Simulation summary

We ran r2SCAN+rVV10 on LaZr<sub>4</sub>Se<sub>8</sub> (R-3m) and found that its bare plasma frequency ω<sub>pl</sub> is 3.13 eV, its v<sub>F</sub>,rms is 5.47 ×10⁵ m/s, its product of resistivity and mean free path is 28.5 ×10⁻¹⁶ Ω m², its min. plasma freq. is 1.24 eV, its ω<sub>p</sub>,max is 3.73 eV and its ρ × λ (best axis) is 20.1 ×10⁻¹⁶ Ω m².
We ran r2SCAN on GeRuTe (P2<sub>1</sub>/c) and found that its theoretical smallest same-k valence-to-conduction gap with SOC is 0.64 eV.